Simulation summary

* OsSbS in P21/c, (010) surface, ending in SbS over Os, from the bulk band edges: HSE ionisation energy 5.49 eV
* monoclinic HfO₂ in P2₁/c, Y–Si defect pair (YHf–SiHf): PBE0 (remark: some electrons of Si_Hf–Y_Hf(-2) may be the host's own) (1-/2-) CTL above the VBM 5.46 eV